r2SCAN meta-GGA predicts that Ca4PAsI2 (P2/m) has a one-third of the trace of the high-frequency dielectric tensor of 5.488 and a n_∞ (orientational average) of 2.343.
DFT-LDA predicts that SrMg7O8 (P3m1) has a one-third of the trace of the high-frequency dielectric tensor of 3.146, a n_∞ (orientational average) of 1.774 and an optical birefringence (extraordinary minus ordinary) of 0.004.